Calculated properties

Ta4MoSi3C8 in P3m1
functional: PBEsol+DMFT
largest paramagnetic-state d-shell local moment at long times: 0.290 Bohr magnetons
max. instantaneous d moment: 1.783 Bohr magnetons

Pb3Sn2SSe4(100) surface in I4/mmm, slab thickness = 4.2 Å
functional: MACE-MPA-0 (machine-learned potential)
surface energy: 0.14 J/m2

Ba4Sc2TaSnO12 in I4/mmm
functional: HSE
theoretical band gap: 0.00 eV

Mn2CoGe in P4/mmm, neutral point defect V_Co, 32-atom simulation cell
functional: GGA-PBEsol
average outward breathing displacement of the defect's nearest neighbours: -0.007 angstrom
maximum host-atom displacement: 0.027 angstrom

USbTe(100) surface in P4/nmm, slab thickness = 10.6 Å
functional: r²SCAN
net magnetization: 0.87 μB per atom

Hf2CrB6 in P6/mmm, (10-10) surface, 13.8 Å film
functional: GGA-PBEsol
mean density of states in a window of roughly ±0.2 eV centred on EF: 0.285 states/eV per atom
spin polarisation of the electronic states near the Fermi level: 15.75 %
maximum spin magnetic moment on a single atom: 1.517 Bohr magnetons

Mg4Au5Al in P4/mmm
functional: HSE
mean density of states in a window of roughly ±0.2 eV centred on EF: 0.217 states/eV per atom

Ba2AuO2Br in R-3m, (11-20) surface, 4.3 Å film
functional: r²SCAN
ionisation energy: 3.55 eV

Ca2CuO3 in Immm, point defect Zr_Cu, with 11.1% zirconium
functional: GGA-PBEsol
mean density of states in a window of roughly ±0.4 eV centred on EF: 0.200 states/eV per atom

CaAg2SnS4 in I-42m
functional: HSE
theoretical min. direct gap: 2.121 eV

K2Sn3Te5(100) surface in C2/m, slab thickness = 13.6 Å
functional: MS0
ionisation energy: 3.84 eV

CdSnSe2 in P-1, neutral point defect Sn_i, 24-atom simulation cell, with respect to the elemental phases
functional: r²SCAN
ΔEf: 2.54 eV